## VSnS4, sheet, +1.5% biaxial strain in its plane
HSE06 results
net magnetic moment: 0.17 μB per atom

## MoNi3 in Pmmn, on the lattice of NbNi3
PBEsol results
theoretical band gap: 0.00 eV